| Crystal | Symmetry | Method | Remark | Result |
|---|---|---|---|---|
| Tl2USe2S2 | Immm | r2SCAN+rVV10 | - | distance to the next valence band 0.65 eV |
| FeNi2Zn | #139 | r²SCAN | - | permittivity at 633 nm (ε1) -2.5; permittivity at 633 nm (ε2) 30 |
| BiSc4Se3 | #47 | r²SCAN | - | nearest neighbours (Sc–Se) 2.68 Å; nearest neighbours (Bi–Sc) 2.81 Å |
| Pd3Ge | #221 | r²SCAN | - | interband ε2 (0.5 eV) 38; interband ε2 (0.75 eV) 37; interband ε2 (1 eV) 36; interband ε2 (1.25 eV) 40; interband ε2 (1.5 eV) 48; interband ε2 (2 eV) 48 |
| Ca3Pt3Zn | #63 | r²SCAN | - | width of hyperbolic range 0.00 eV; mean interband ε2 from 800 to 2500 nm 29 |
| C4H7O3N | #7 | r2SCAN+rVV10 | - | electron density of states mass 3.4 m_e; effective density of conduction states at 300 K 1.5e+20 per cm³; distance to the next conduction band 0.00 eV; hole mass 14 m_e; hole density of states mass 17 m_e; effective density of valence states at 300 K 1.8e+21 per cm³ |
| C24H28Co2 | #2 | r2SCAN+rVV10 shifted to the HSE06 gap | - | calculated onset above band gap 0.05 eV; onset of direct absorption at 10 per μm 3.17 eV; direct absorption at 589 nm 0.00 per μm; efficiency of an ideal solar cell 0.5 μm thick by direct absorption 4.2 % |
| LuCoH3 | #63 | HSE | - | calculated band gap 0.53 eV |
| YIrAl2 | Cmcm | r²SCAN | - | plasma frequency 4.10 eV; rms Fermi velocity 4.49 ×10⁵ m/s; resistivity times mean free path 14.0 ×10⁻¹⁶ Ω m²; lowest plasma frequency 3.42 eV; highest plasma frequency 4.66 eV; resistivity times mean free path along best axis 11.4 ×10⁻¹⁶ Ω m² |
| Sc2CoAl4Si2 | #139 | r²SCAN | - | mean interband ε2 from 800 to 2500 nm 24 |
| iron oxyfluoride | #4 | r2SCAN+U | - | distance to the next valence band of its spin 0.26 eV |
| C10H9ClN4S | #2 | r2SCAN+rVV10 | - | bulk modulus 11 GPa |
| SrSiP2 | #122 | r2SCAN+SOC | - | valence spin splitting 0.00 meV; conduction spin splitting 0.00 meV |
| Cu2ScF8 | #12 | r²SCAN | metallic, and in good metals electrons carry most of the heat | bulk over shear modulus 2.31; longitudinal sound speed 5.52 km/s; transverse sound speed 2.89 km/s; mean sound speed 3.23 km/s; Debye temperature 423 K; minimum lattice thermal conductivity 1.2 W/(m K) |
| CaPdPtGa2 | #129 | r²SCAN | - | resistivity times mean free path along worst axis 23.2 ×10⁻¹⁶ Ω m² |
| ThSbTe | #129 | r2SCAN+rVV10 | - | states at the Fermi level per eV per atom of its element (Th 6d) 0.45; states at the Fermi level per eV per atom of its element (Th 5f) 0.41; states at the Fermi level per eV per atom of its element (Sb 5s) 0.028; states at the Fermi level per eV per atom of its element (Sb 5p) 0.21; states at the Fermi level per eV per atom of its element (Te 5s) 0.007; states at the Fermi level per eV per atom of its element (Te 5p) 0.044 |